ordered SrNiRuSi1.5Ge0.5 (C2), biaxial ε_∥ = +0.75%, (001) plane
functional: r2SCAN+rVV10
cell volume per atom: 17.7 Å3/atom

TaPtAl (F-43m)
functional: mBEEF
cell volume per atom: 17.8 Å3/atom

Ba4PI4Br (C2/m), biaxial ε_∥ = -0.8%, (100) plane
functional: DFT (r2SCAN)
cell volume per atom: 45.9 Å3/atom

Ca3Cd2Cu2As4 (P-3m1), -2.25% biaxial strain in the (11-20) plane
functional: DFT (LDA)
cell volume per atom: 19.8 Å3/atom